[DFT (r2SCAN)] ThCr2Si2-type NdCo2P2: magnetic moment = 0.94 μB/atom
[rVV10] TaFeTe2 (P3m1), two-dimensional structure, 2-layer-thick film: magnetic moment = 0.22 μB/atom
[DFT (r2SCAN)] Mn2Zn5 (C2/c) (remark: not the ground state): magnetic moment = 1.08 μB/atom
[hybrid DFT (HSE06)] MnPd4 (I4/m), (001) facet, 3.9 Å thick (remark: not the ground state): magnetic moment = 1.04 μB/atom
[HSEsol] rutile VO2 (P42/mnm), (101) surface, 9.5 Å film: magnetic moment = 0.33 μB/atom
[DFT (PBEsol)] EuCuOSe (P4/nmm): magnetic moment = 1.53 μB/atom
[MS1] Mg6MnGa2 (P-62m), (10-10) facet, 6.9 Å thick (remark: not the ground state): magnetic moment = 0.48 μB/atom
[DFT (PBEsol)] Fe2Pt4Ni3 (C2/m), (100) surface, 7.8 Å film: magnetic moment = 1.08 μB/atom